monoclinic Cu$_2$PbZrS$_4$ (Pm)
functional: DFT (PBEsol)
density: 5.928 g/cm³
mean distance to the nearest neighbour: 2.368 Å
lattice constant a: 5.992 Å
lattice constant b: 3.772 Å
lattice constant c: 6.869 Å
β of the conventional cell: 92.32 °

orthorhombic Cd$_2$SeTe (Ima2)
functional: r2SCAN meta-GGA
density: 5.597 g/cm³
mean distance to the nearest neighbour: 2.708 Å
lattice constant a: 8.975 Å
lattice constant b: 8.976 Å
lattice constant c: 12.71 Å